{"formula": "marcasite-type osmium ditelluride", "case": "(010)-oriented surface, 6.4 Å thin film", "xc": "HSEsol", "calculated E_g (direct) [eV]": 0.523}
{"formula": "CdAlCl4", "sg": "P-1", "case": "sheet, 1 layer", "xc": "HSE06+D3", "calculated E_g (direct) [eV]": 4.284}
{"formula": "PtBa2As2", "sg": "C2/m", "case": "(010)-oriented surface, 4.3 Å thin film", "xc": "HSE06", "calculated E_g (direct) [eV]": 0.888}
{"formula": "RbLi2YCl6", "sg": "R-3", "case": "(11-20) surface, 13.0 Å film", "xc": "rev-vdW-DF2", "calculated E_g (direct) [eV]": 4.528}
{"formula": "MgCaSrAsSb", "sg": "Cmc21", "case": "(110)-oriented surface, 8.7 Å thin film", "xc": "HSE06", "calculated E_g (direct) [eV]": 1.255}
{"formula": "InBaLiCl6", "sg": "P312", "case": "(11-20)-oriented surface, 9.9 Å thin film", "xc": "HISS", "calculated E_g (direct) [eV]": 5.266}
{"formula": "Ga4InN2As3", "sg": "R3m", "case": "(11-20)-oriented surface, 7.4 Å thin film", "xc": "N12", "calculated E_g (direct) [eV]": 1.000}
{"formula": "GaInSb2", "sg": "Pmn21", "case": "(010)-oriented surface, 18.0 Å thin film", "xc": "HSE06", "calculated E_g (direct) [eV]": 0.831, "measured": "bulk Ga0.5In0.5Sb (alloy, F-43m): band gap 0.34 eV"}
{"formula": "rock-salt tin telluride", "case": "(11-20)-oriented surface, 4.4 Å thin film", "xc": "LDA", "calculated E_g (direct) [eV]": 0.706, "measured": "bulk SnTe (Fm-3m): band gap 0.3 eV (0 K)"}
{"formula": "Ga5PAs3Sb", "sg": "R3m", "case": "(11-20)-oriented surface, 8.1 Å thin film", "xc": "HISS", "calculated E_g (direct) [eV]": 2.181}
{"formula": "AuAsO4", "sg": "I-4", "case": "(100)-oriented surface, 6.0 Å thin film", "xc": "r²SCAN+D3(BJ)", "calculated E_g (direct) [eV]": 2.038}
{"formula": "Sr2SbSnP", "sg": "P21/m", "case": "(010)-oriented surface, 13.2 Å thin film", "xc": "HISS", "calculated E_g (direct) [eV]": 0.897}
{"formula": "TiZr2S6", "sg": "C2/m", "xc": "rVV10", "calculated E_g (direct) [eV]": 0.447}
{"formula": "AuO", "sg": "P21/c", "case": "(110)-oriented surface, 14.0 Å thin film", "xc": "HISS", "calculated E_g (direct) [eV]": 1.174}
{"formula": "AgTeI", "sg": "C2/m", "xc": "SOGGA", "calculated E_g (direct) [eV]": 0.596}
{"formula": "Al4GaPSb4", "sg": "Imm2", "case": "(100)-oriented surface, 6.4 Å thin film", "xc": "HISS", "calculated E_g (direct) [eV]": 1.035}
{"formula": "AgPbSeF", "sg": "P4/nmm", "xc": "HSE06", "calculated E_g (direct) [eV]": 2.394}
{"formula": "2H-CuAlO2", "sg": "P63/mmc", "case": "(10-10) surface, 12.3 Å film", "xc": "HSE06", "calculated E_g (direct) [eV]": 3.618}
{"formula": "KHS (potassium hydrosulfide)", "sg": "Cmcm", "case": "(100)-oriented surface, 9.3 Å thin film", "xc": "r2SCAN", "calculated E_g (direct) [eV]": 3.771}
{"formula": "Pb2Cs2STe2", "sg": "C2/m", "case": "(010)-oriented surface, 7.9 Å thin film", "xc": "GAM", "calculated E_g (direct) [eV]": 1.606}
{"formula": "In2CuAgS4", "sg": "I-42m", "case": "(100)-oriented surface, 5.6 Å thin film", "xc": "r2SCAN", "calculated E_g (direct) [eV]": 1.674}
{"formula": "Sr2SiO4 (strontium orthosilicate)", "sg": "Fddd", "case": "(010)-oriented surface, 7.6 Å thin film", "xc": "PBEsol", "calculated E_g (direct) [eV]": 2.330}
{"formula": "RbReO4", "sg": "I41/a", "case": "(001) surface, 13.0 Å film", "xc": "AM05", "calculated E_g (direct) [eV]": 4.196}
{"formula": "Fr2AsOF5", "sg": "I4mm", "case": "(100) surface, 6.4 Å film", "xc": "TASK", "calculated E_g (direct) [eV]": 5.367}